First-principles data

r2SCAN predicts that Mo3Pt5 in Pmm2 has a DOS within ~0.2 eV of E_F of 0.826 states/eV per atom.
PBEsol+SOC predicts that niobium gallium carbide (Nb2GaC) in R-3m, rhombohedral has a DOS within ~0.2 eV of E_F of 0.447 states/eV per atom and a mean magnitude of the group velocity on the Fermi surface of 4.761 10⁵ m/s.
PBEsol predicts that ZrFeSb in P63mc, hexagonal has a DOS within ~0.2 eV of E_F of 0.715 states/eV per atom, a spin polarisation near the Fermi level of -85.09 %, a highest spin magnetic moment among all atomic sites of 1.025 μ_B, a spin-orbit-induced magnetic anisotropy energy (positive for an easy axis) of -0.058 meV atom⁻¹, a magnetocrystalline anisotropy energy per unit volume (positive values favor an easy axis) of -0.523 MJ/m³ and a μ_orb of the most magnetic element of 0.039 μ_B.
LDA predicts that HfNb2Cu in P4/mmm, tetragonal has a DOS within ~0.2 eV of E_F of 0.889 states/eV per atom.
HISS predicts that Ru2Ni3Al3Si2 in Amm2, orthorhombic (ε_biax = +3% in the (001) plane, all other strains zero) has a DOS within ~0.2 eV of E_F of 0.173 states/eV per atom, an E(ε) − E(0) of 32.68 meV atom⁻¹ and an average in-plane normal stress (+ tensile, − compressive) of 13.70 GPa.
rSCAN gives RuAu7 in Fm-3m, cubic a DOS within ~0.2 eV of E_F of 0.856 states/eV per atom.
AM05 gives La2Zn5Al3 in P-4m2 (at 1.5 GPa) (remark: doubtful) a DOS within ~0.2 eV of E_F of 0.388 states/eV per atom.
rev-vdW-DF2 gives Zr3Se4Te2 in C2/m a DOS within ~0.2 eV of E_F of 0.188 states/eV per atom.
HSE06 gives ScRhSnAl4 in P4/mmm, tetragonal (ε_biax = +1% in the (100) plane, all other strains zero) a DOS within ~0.2 eV of E_F of 0.257 states/eV per atom, an E(ε) − E(0) of 2.756 meV atom⁻¹ and an average in-plane normal stress (+ tensile, − compressive) of 2.435 GPa.
LDA predicts that NiFe2Se4 in C2/m, monoclinic (biaxially strained by -0.75% in the (001) plane) has a DOS within ~0.2 eV of E_F of 0.998 states/eV per atom, a spin polarisation near the Fermi level of -40.28 % and a highest spin magnetic moment among all atomic sites of 1.879 μ_B.
r2SCAN gives TiCoGe in P-62m, hexagonal a DOS within ~0.2 eV of E_F of 0.593 states/eV per atom, a spin polarisation near the Fermi level of 10.86 % and a highest spin magnetic moment among all atomic sites of 0.654 μ_B.
HSE06 gives AuPd3 in Cmmm, orthorhombic (at a pressure of 1.5 GPa) a DOS within ~0.2 eV of E_F of 0.970 states/eV per atom and a mean magnitude of the group velocity on the Fermi surface of 3.648 10⁵ m/s.
LDA gives ZnWN2 in P63mc, hexagonal (at a pressure of 5 GPa) a DOS within ~0.2 eV of E_F of 0.028 states/eV per atom.
MS-B86bl gives BaIrIn2 in Cmcm, orthorhombic a DOS within ~0.2 eV of E_F of 0.509 states/eV per atom.
PBEsol gives Ti3Nb2Mo2 in C2/m a DOS within ~0.2 eV of E_F of 1.210 states/eV per atom, a G_VRH of 36.15 GPa, a polycrystalline Young's modulus (Hill) of 101.2 GPa, a Poisson's ratio (Hill) of 0.400, an aggregate compressional wave velocity V_P of 5.335 km/s and a polycrystalline transverse sound velocity of 2.178 km/s.
TM gives InPbSb in P63mc (+3% biaxial strain in the (0001) plane, other dimensions held) (remark: doubtful) a DOS within ~0.2 eV of E_F of 0.425 states/eV per atom.
LDA predicts that WMo5Al2 in P-4m2 has a DOS within ~0.2 eV of E_F of 0.451 states/eV per atom.
HSE06 gives MgCdSn2O4 in Cmmm, orthorhombic (keeping the MgCdZn2O4 lattice) a DOS within ~0.2 eV of E_F of 0.193 states/eV per atom.
PBEsol gives Ba2IrPtO6 in Fm-3m, cubic a DOS within ~0.2 eV of E_F of 1.117 states/eV per atom.
r2SCAN+rVV10 predicts that CuPtNi2Al2 in Amm2, orthorhombic (under uniaxial strain of +1.6% in the [001] direction, other dimensions fixed) has a DOS within ~0.2 eV of E_F of 0.415 states/eV per atom, an E(ε) − E(0) of 2.482 meV atom⁻¹ and a longitudinal stress in uniaxial tension (+) or compression (−) of 3.900 GPa.
r2SCAN gives Y2MnPt3Si4 in P-4m2, tetragonal a DOS within ~0.2 eV of E_F of 0.427 states/eV per atom, a G_VRH of 69.81 GPa, a polycrystalline Young's modulus (Hill) of 183.8 GPa, an elastic stiffness coefficient c11 of 263.0 GPa, an elastic stiffness coefficient c12 of 101.6 GPa and an elastic stiffness coefficient c13 of 131.8 GPa.
r2SCAN+rVV10 predicts that Sc2TaFe2 in Cmmm, orthorhombic has a DOS within ~0.2 eV of E_F of 0.522 states/eV per atom.
LDA gives Mg3Y4Co2 in P2/m, monoclinic (uniaxial strain ∥ [100]: -0.75%) a DOS within ~0.2 eV of E_F of 0.885 states/eV per atom.
PBEsol gives Ti6NiPt in Pm-3, cubic a DOS within ~0.2 eV of E_F of 1.255 states/eV per atom.